Computed values

formula & symmetry & system & method & result \\
\hline
CoCu2 & Fm-3m & - & MEAM (force field) & wavenumber of the lowest-lying optical phonon at the Brillouin zone centre (negative if imaginary) 226.1 1/cm \\
Mg2Cu2SnSb & Pmn21 & (1 0 0)-oriented surface, t_film = 8.7 Å & PBEsol & near-Fermi-level density of states (DOS, window half-width ≈ 0.2 eV) 0.375 states/eV per atom \\
Nb3CN2 & Immm & - & PET-OMat-S (machine-learned potential) & Voigt–Reuss–Hill shear modulus 144.0 GPa; VRH Young's modulus 368.3 GPa \\
Hf3CN2 & P2/m & S_N center (site 2 of 3), 1 of 8 replaced & r2SCAN & near-Fermi-level density of states (DOS, window half-width ≈ 0.4 eV) 0.256 states/eV per atom \\